Compound & Case & Theory & Remark & E_ads = E(surface + reactant) − E(surface) − E(reactant) [eV] & Reaction energy from separated reactants to separated products [eV] & ΔE_rxn from isolated reactants to adsorbed products (before desorption) [eV] & E_des of the gaseous product [eV] \\
\hline
single-silanol-terminated (101) surface of α-cristobalite SiO2 with a hydroxyl density of 4.9 nm⁻² & etch step (*O)SiF2(CH3) + H2O(g) → *OH + SiF2(CH3)(OH)(g) (H2O breaking the last Si-O back bond), 1.63 nm² supercell & HSE06-D3(BJ)//r2SCAN+rVV10 with a ωB97M-V cluster correction & not checked against measurements & -0.65 & 0.41 & -0.29 & 0.70 \\